| Crystal | System | Theory | Remark | Transition-state energy difference between the inhibited and uninhibited surfaces (inhibited − uninhibited, each at its best site) [eV] |
|---|---|---|---|---|
| amorphous Al2O3 with 7.2 OH per nm² | reaction MoF6 → MoF5* + F* at a full inhibitor layer of ethanol (bound by EtOH + OH* → C2H5O* + H2O; 5.4 per nm²), less one molecule per cell,, 1.11 nm² cell | optB88-vdW//r²SCAN+rVV10 | not checked against measurements; one patch of a glass that a learned potential made; the inhibitors move aside, over an unknown barrier; the slab has a lower form | 1.15 |